{"formula": "a single Ru adatom on Cu(100) with a quarter monolayer of I", "xc": "transition-state theory on r²SCAN+rVV10", "remark": "not checked against measurements; the added element's arrangement is assumed", "single-path hopping rate in the most favourable direction at 25 °C [s⁻¹]": 24, "single-path hopping rate in the most favourable direction at 100 °C [s⁻¹]": 4200, "single-path hopping rate in the most favourable direction at 250 °C [s⁻¹]": 1.6e+06, "single-path hopping rate in the most favourable direction at 400 °C [s⁻¹]": 4.1e+07}